Computed values

Compound; Symmetry; Method; Remark; Frequency of the most intense Raman mode above 50 cm⁻¹ [cm^-1]
LiSi6N4; Cc; DFT (r2SCAN); with a line 94% as strong at 973 cm⁻¹; 476
antipolar orthorhombic ZrO2; -; DFT (r2SCAN); with a line 97% as strong at 96 cm⁻¹; 482